Calculated properties

Rh4Pt4Sn [I4/mmm] by r2SCAN -> DOS at E_F 1.03 per eV per atom
PuGa4 [Imma] by r2SCAN -> DOS at E_F 0.47 per eV per atom